- OH-terminated 4H-SiC(0001) (one OH per surface Si atom), band of the O-H stretch of hydrogen-bonded OH bonded to Si (3 modes per cell) at the reacting site before the step O-H* + SiMe3(NMe2) → O-SiMe3* + HNMe2, 1.0 nm² cell: rev-vdW-DF2 (remark: not checked against measurements; an idealized termination) infrared intensity I⊥ (per cell, field perpendicular to the surface plane) 27 km/mol
- gas-phase dissociation HfCl3(NMe2) → HfCl2(NMe2) + Cl: PBE0-D3(BJ)//ωB97X-D3(BJ) (remark: not checked against measurements) BDE(0 K) 5.24 eV
- rock-salt MgO, Al interstitial defect, charge +3, no free-carrier scattering: HSE06 (partly with r²SCAN force constants) + T-matrix and Boltzmann transport (remark: the same calculation in r2SCAN missed its lab check on dopants that give free carriers; the defect's scattering is probably a little low) critical defect density nc for a 10% loss of lattice thermal conductivity (LTC) at 300 K 1.2e+19 cm^-3, critical defect density nc for a 50% loss of lattice thermal conductivity (LTC) at 300 K 1.5e+20 cm^-3
- self-trapped holes (a peroxide at charge +2) in amorphous In-Ga-Zn oxide (In:Ga:Zn = 1:2:1): HISS (remark: a learned potential made the glass; not checked against measurements, and a related check on crystals missed) inter-site SD of the +2/0 charge transition level (CTL) for sites at the top of the VB 0.25 eV, standard deviation among valence-band-edge sites of the +2/0 charge-state transition level referenced to the valence band maximum 0.18 eV
- asymmetric 26.5° grain boundary (7 -12 4)/(-13 -6 2) (Σ19) in fluorite CoSi2: GGA-PBEsol (remark: not checked against measurements) GB energy 1.06 J m-2
- hydroxylated α-Al2O3(0001), with 15.3 bridging OH per nm², reaction O-H* + AlMe2(OiPr) → O-AlMe2* + iPrOH (first ligand exchange), 1.37 nm² cell: r²SCAN+rVV10 (remark: charges from the smooth valence density) atoms-in-molecules (Bader) charge on the reacting aluminum in the activated complex 2.38 e
- m-HfO2, C interstitial defect, net spin 1 μB at charge -3 and 0 μB at charge -4, in a metastable form at charge -3: r²SCAN + one-dimensional multiphonon theory with HSE06 coupling (remark: one charge is never the lowest (negative U); the same atoms are lower as another defect; other routes probably dominate; the repulsion is overstated; depends on where the coupling is taken; such values missed their lab check badly, and real capture can be far faster) electron capture cross-section σn at 300 K via direct multiphonon emission, defect charge q = -3 before capture 1.2e-21 cm²
- a-SiO2 with a surface OH coverage of 4.1 per nm², bis(ethylcyclopentadienyl)ruthenium adsorbed on a full inhibitor layer of dichlorodimethylsilane (bound by SiMe2Cl2 + H* → SiC2H6Cl* + HCl; 2.8 per nm²), 1.45 nm² cell, gas at 10 Pa: transition-state theory on rev-vdW-DF2//r²SCAN+rVV10 (remark: not checked against measurements; one patch of a glass that a learned potential made; the slab has a lower form; with estimated vibrations) log10 of the equilibrium site occupancy (fraction of sites) by the intact molecule at 250 °C, neglecting reactions -9.8